{"compound": "alpha-quartz SiO2", "space_group": "P3221", "system": "C on O's site next to Mg on Si's site, charge -1, spin 1/2, about C1 symmetry, nucleus: Mg with 3 O at 1.85 to 2.41 Å and 1 C at 2.06 Å, part of the defect, 2.06 Å from the atom with the most spin", "method": "r2SCAN on HSE06 geometries", "²⁵Mg NQCC [MHz]": 24.8, "net unpaired spin inside the atomic Voronoi polyhedron [electrons]": 0.001}
{"compound": "cubic magnesia", "space_group": "Fm-3m, no. 225", "system": "vacancy on the Mg sublattice, charge -1, spin 1/2, about C4v symmetry, nucleus: Mg with 6 O at 2.02 to 2.15 Å, 2.15 Å from the atom with the most spin, mean of 4 alike", "method": "DFT-HSE06", "remark": "HSE06, which gave the structure, may spread the hole too far", "²⁵Mg NQCC [MHz]": 3.82, "asymmetry parameter η": 0.84, "net unpaired spin inside the atomic Voronoi polyhedron [electrons]": -0.005, "site-projected net spin of s character (PAW sphere) [electrons]": -0.001, "net p-electron spin within the atom's projector augmented-wave sphere [electrons]": -0.001, "d contribution to the site's PAW-sphere spin magnetisation [electrons]": -0.001}